DFT results

K3SbTe4 (I-43m) / HSE06 / theoretical smallest direct gap 0.947 eV
V3Co (Pm-3n) / r²SCAN / lattice constant a 4.615 Å / crystallographic density Dx 7.153 g/cm^3 / mean nearest-neighbour (NN) spacing 2.376 Å; vs observed: a = 4.675 Å (cubic)
CdHgC4N4Se3S (P1, No. 1) / r2SCANh / theoretical smallest direct gap 3.482 eV
PbSi3C3Sn (Pm, No. 6), ε_biax = +2% in the (001) plane, all other strains zero / r²SCAN (remark: without LO-TO splitting) / maximum zone-center phonon frequency (no LO-TO splitting) 847 cm⁻¹
Ti6In2ON (Fm-3m) / HSEsol / magnetic moment 0.57 Bohr magnetons per atom
Ag3AsS2Te2 (C2, No. 5) / HISS (remark: doubtful) / hole conductivity effective mass (directional harmonic mean) 0.317 m_e
Ni2Al (Cmc21, No. 36) / HSE06 / theoretical band-gap energy 0.00 eV
Sr2CoAuC (P4/mmm, No. 123) / GGA-PBEsol (remark: without LO-TO splitting) / maximum zone-center phonon frequency (no LO-TO splitting) 724 cm⁻¹
wurtzite aluminum arsenide, uniaxial [0001] strain of -3.6% / SG4 / energy relative to the unstrained structure 12.15 meV atom⁻¹ / uniaxial stress (tension positive) -4.674 GPa
InAl3As2Sb2 (R3m, No. 160), at 6 GPa / revTPSS / V/N 25.3 Å^3/atom
CaZr2Pt3 (P4/mmm, No. 123) / HSE06 / theoretical band-gap energy 0.00 eV
SrZnCdF6 (P312), +2% biaxial strain in the (0001) plane, other dimensions held / GGA-PBEsol / energy relative to the unstrained structure 6.111 meV atom⁻¹ / average in-plane stress (tensile positive) 3.078 GPa